DFT results

Formula, System, Functional, Bader charge of one Al atom 3.1 Å from the defect center [e], Bader charge of one N atom 3.3 Å from the defect center [e], Bader charge of one Al atom 3.4 Å from the defect center [e], Bader charge of one N atom 3.8 Å from the defect center [e], q_Bader(Al) averaged over 2 atoms 4.7 Å from the defect center [e]
AlN, "Y_{Al}-N_{i} complex, net charge -3 e", r2SCAN meta-GGA, 2.41, -2.33, 2.39, -2.41, 2.39